heavily doped InGaZnO₄ (R3m) in which 1.4×10²¹ phosphorus atoms per cm³ replace 11.1% of the indium atoms, crystal with Ga and Zn in separate layers, periodic array of neutral dopants, at the undoped r2SCAN lattice, site symmetry m, no spin-orbit coupling by r2SCAN (remark: not checked against measurements; another form is close in energy, and other methods may prefer it; the conduction band edge is ill-defined) -> doping-induced shift of the lowest level of the split conduction band edge -0.871 eV, spectral weight (split conduction band edge, lowest level) 38 %, shift of the second-lowest split CBM level upon doping 0.437 eV, spectral weight of the second-lowest level of the split conduction band edge 58 %
Ru(0001), with a quarter layer of O in hcp hollows (2×2), band of the bend of CH bonded to two C and Pt (mixed with the C-C stretch of CH bonded to two C and Pt; rock of CH3 bonded to C; the 4th highest in wavenumber of 7 such; one mode per cell) at the reacting site after the step Pt(MeCp)Me3 → Pt(MeCp)Me2* + Me*, 1.0 nm² cell by rev-vdW-DF2 (remark: not checked against measurements; the product may have lower forms) -> IIR per cell (E ⊥ surface) 0.6 km/mol